{"compound": "Mo(110)-(2×1) with 0.5 ML of O in threefold hollow sites", "system": "C atom (in C12H30HfN3; bonded to 2 H, N and C; one of 6 alike) of reacted Hf(NEt2)4 (split into C12H30HfN3 (on O) and C4H10N (on Mo)), coverage = 0.55/nm2", "method": "r²SCAN ΔSCF on r²SCAN+rVV10 geometries", "remark": "its lab check passed, but had no case like this; other products may be lower", "BE(C 1s) relative to the Fermi edge with single-line experimental calibration [eV]": 285.46}
{"compound": "interstitial Sb in amorphous SiBCN containing 8% H", "system": "midgap Fermi level", "method": "r²SCAN+rVV10 on r²SCAN geometries", "remark": "not checked against measurements; the glass is a bond-switching model; the guest binds to a flaw of the glass in some cells; an electronic state is unsure", "most stable charge state [e]": 0.00}